Calculated properties

| Compound | Symmetry | Case | Functional | Electron affinity [eV] |
|---|---|---|---|---|
| orthorhombic MgSiN2 | Pna21 | (110) surface, ending in MgN over Mg, from the bulk band edges | HSE06 hybrid DFT | 0.11 |